First-principles data

When CaCd2P2 (space group P-3m1) (under biaxial strain of -2% in the (0001) plane) is calculated with PBE+D3, the hole mass (harmonic mean over directions) is 0.191 m_e.
We ran rev-vdW-DF2 on PbZrO3 (space group P4mm) (under biaxial strain of -1% in the (001) plane) and found that its hole mass (harmonic mean over directions) is 0.529 m_e.
We ran PBE+D3 on Ga8Te3Se3S2 (space group Pm) and found that its hole mass (harmonic mean over directions) is 0.224 m_e.
We ran PBE on Ta2NbVO10 (space group Pm) and found that its hole mass (harmonic mean over directions) is 1.921 m_e.